Calculated properties

| Compound | Space group | Theory | Mean linear thermal expansion at 300 K by a learned potential [10⁻⁶/K] | Mean linear thermal expansion from 300 to 1000 K by a learned potential [10⁻⁶/K] | Mean Grüneisen parameter at 300 K by a learned potential | Thermal pressure coefficient at 300 K by a learned potential [MPa/K] | Thermal expansion along a at 300 K by a learned potential [10⁻⁶/K] | Thermal expansion along b at 300 K by a learned potential [10⁻⁶/K] |
|---|---|---|---|---|---|---|---|---|
| cubic Ru15IrSi16 | Fm-3m | a learned potential, quasi-harmonic to first order, on a structure that the potential relaxed and DFT didn't | 8.0 | 8.8 | 2.23 | 6.55 | 8.0 | 8.0 |
| Y2Ni2O7 | Fd-3m | a learned potential, quasi-harmonic to first order, on a structure that the potential relaxed and DFT didn't | 6.8 | 8.5 | 1.41 | 3.99 | 6.8 | 6.8 |